Simulation summary

Compound; System; Functional; Remark; Cu 2p3/2 core-level binding energy relative to E_F (calibrated against one experimental peak) [eV]; Cu 2p3/2 binding energy shift relative to the substrate peak [eV]
pristine copper (111) substrate; "surface Cu atom (bonded to H and 9 Cu; 0.1 Å above the adsorbate-free surface's top heavy atom) beside intact adsorbed SiH(NMe2)3, areal coverage of 1.14 per square nanometer"; RPBE ΔSCF on r2SCAN+rVV10 geometries; its lab check passed, but had no case like this; 932.78; -0.03